Calculated properties

Au7CuAl2 [I4/mmm] / r2SCAN meta-GGA / average DOS within approximately ±0.4 eV of the Fermi level 0.297 states/eV per atom
AlPSiS [P3m1], sheet, 2 layers / r²SCAN+D3(BJ) (remark: doubtful: two programs disagree under rVV10) / average electron effective mass 0.67 m₀
TiFe2Al5 [I4/mmm], (100)-oriented surface, 9.8 Å slab / DFT-LDA / average DOS within approximately ±0.2 eV of the Fermi level 0.797 states/eV per atom / degree of spin polarisation around EF -44.11 % / maximum local spin moment 2.278 μ_B
chromium gallium carbide MAX phase / PBEsol+DMFT / largest local d moment surviving at long times in the paramagnet 0.370 μ_B / highest instantaneous on-site magnetic moment of the d electrons 1.948 μ_B
Mg4GaSn [P4/mmm], (101) surface, 15.2 Å film / r2SCAN meta-GGA (remark: doubtful) / average DOS within approximately ±0.2 eV of the Fermi level 0.363 states/eV per atom
Au5Cu [P-62m], neutral gold vacancy defect (next to 10 Au and 2 Cu), in the copper-rich limit, using a cell of 36 atoms / r2SCAN meta-GGA / energy of formation 0.50 eV
InAlCl6 [C2] / r²SCAN+rVV10 / calculated bandgap 4.37 eV
YScPd [P-62m] / r²SCAN-L (remark: doubtful: it includes the strain energy of another functional's geometry) / formation energy -0.59 eV atom⁻¹
MgScPt4Si2 [Amm2], neutral Si vacancy (9-fold site), 24-atom cell, from the pure elements / HSE06 hybrid DFT (remark: doubtful: it includes the strain energy of another functional's geometry) / energy of formation 2.30 eV
Mg3Au2In [P4/mmm] / r2SCAN meta-GGA / calculated bandgap 0.00 eV
MgSc2Pd3 [P4/mmm], neutral Pd vacancy (next to 6 Pd and 8 Sc), 24-atom cell / r2SCAN meta-GGA / avg. 1NN radial relaxation around the defect (+ outward, − inward) -0.019 angstrom / largest displacement of a host atom 0.113 angstrom
Ge2C [I-4m2], (100)-oriented surface, 7.0 Å slab / DFT (PBEsol) / average DOS within approximately ±0.2 eV of the Fermi level 0.162 states/eV per atom